Simulation summary

At the r²SCAN+rVV10 level, a surface Hf atom (bonded to 6 O; 1.5 Å below the adsorbate-free surface's top heavy atom) beside the adsorbed product of the step O-H* + (O)2Hf(C5H5)(NMe2)* → (O)3Hf(C5H5)* + HNMe2 (earlier: HfCp(NMe2)3 binds at O-H and loses NMe2 as HNMe2, then the grafted group loses NMe2 as HNMe2 to another O-H) on hydroxylated m-HfO2(-111) with terminal and bridging OH coverages of 2.3 and 2.3 nm⁻² (coverage 0.76 per nm²) (remark: the product may have lower forms) shows a shortest bond length Hf-O of 2.02 Å and a longest bond length Hf-O of 2.28 Å.